Formula, Symmetry, System, Method, Static dielectric constant ε_s (AMSET input), Effective POP energy [meV]
rhombohedral CdSb₂I₂, "R-3m, No. 166", "temperature: 900, bands: hse06, carriers: electrons, doping: 19", phonons at Γ and the response to a field (r2SCAN+D4), 10.6, 13
MgCd2ZnSb4, Pc, "temperature: 600, bands: hse06, carriers: electrons, doping: 19", phonons at Γ and the response to a field (r2SCAN), 26.1, 13
orthorhombic Sr₂MgBi₂, "Cmc2₁, No. 36", "temperature: 600, bands: hse06, carriers: holes, doping: 19", phonons at Γ and the response to a field (r2SCAN+rVV10), 15.9, 17
orthorhombic MgZnTe₃, "Pnma, No. 62", "temperature: 600, bands: hse06, carriers: electrons, doping: 19", phonons at Γ and the response to a field (r2SCAN+rVV10), 13.4, 25
cubic trilithium bismuthide, -, "temperature: 300, bands: hse06, carriers: electrons, doping: 19", phonons at Γ and the response to a field (r2SCAN+rVV10), 24.0, 30
tetragonal AgHg₂AlTe₄, "I-42m, No. 121", "temperature: 300, bands: hse06, carriers: holes, doping: 19", phonons at Γ and the response to a field (r2SCAN+rVV10), 17.2, 10
sulvanite-type copper vanadium telluride, -, "temperature: 600, bands: hse06, carriers: holes, doping: 19", phonons at Γ and the response to a field (r2SCAN), 10.8, 13
trigonal YAgSe₂, "P3m1, No. 156", "temperature: 900, bands: hse06, carriers: holes, doping: 19", phonons at Γ and the response to a field (r2SCAN), 14.0, 27
rhombohedral RhIrS₃, "R-3, No. 148", "temperature: 600, carriers: electrons, doping: 19", phonons at Γ and the response to a field (r2SCAN+rVV10), 19.4, 38
tetragonal MgHgSi₂As₄, "I-4, No. 82", -, phonons at Γ and the response to a field (r2SCAN), 14.9, 18
rhombohedral Sb₂Te₂S, "R3m, No. 160", "temperature: 300, bands: hse06, carriers: holes, doping: 19", phonons at Γ and the response to a field (r2SCAN+rVV10), 536.6, 20
monoclinic RuInGa₂, "P2₁/c, No. 14", "temperature: 300, carriers: holes, doping: 19", phonons at Γ and the response to a field (r2SCAN+rVV10), 32.3, 28
tetragonal Cu₂BeSiSe₄, "I-42m, No. 121", -, phonons at Γ and the response to a field (r2SCAN), 9.8, 48
tetragonal MgCd₄Se₅, "I-4, No. 82", -, phonons at Γ and the response to a field (r2SCAN+rVV10), 9.0, 26
trigonal AgCu₂Sc₃Se₆, "P31m, No. 157", "temperature: 900, bands: hse06, carriers: holes, doping: 19", phonons at Γ and the response to a field (r2SCAN), 21.0, 29
monoclinic Ag₂Al₂Te₃S, "C2, No. 5", -, phonons at Γ and the response to a field (r2SCAN+rVV10), 9.2, 29
tetragonal AgCuAl₂Te₄, "I-42m, No. 121", "temperature: 600, bands: hse06, carriers: electrons, doping: 19", phonons at Γ and the response to a field (r2SCAN), 10.0, 33
Mg3Sb2, P-3m1, -, phonons at Γ and the response to a field (r2SCAN+rVV10), 25.2, 26
orthorhombic Ga₂Se₅, "Pnn2, No. 34", "temperature: 900, bands: hse06, carriers: holes, doping: 19", phonons at Γ and the response to a field (r2SCAN), 11.5, 24
Se8S, C2, -, phonons at Γ and the response to a field (r2SCAN), 8.1, 15
AlSb, F-43m, "temperature: 600, bands: hse06, carriers: electrons, doping: 19", phonons at Γ and the response to a field (r2SCAN), 11.5, 41
cubic BiRhSe, "P2₁3, No. 198", "temperature: 600, carriers: electrons, doping: 19", phonons at Γ and the response to a field (r2SCAN+rVV10), 34.6, 20
orthorhombic KNaGa₂BiSb₇, "Pmn2₁, No. 31", "temperature: 600, bands: hse06, carriers: electrons, doping: 19", phonons at Γ and the response to a field (r2SCAN+rVV10), 16.8, 14
half-Heusler HfIrSb, -, "temperature: 900, bands: hse06, carriers: holes, doping: 19", phonons at Γ and the response to a field (r2SCAN), 20.1, 25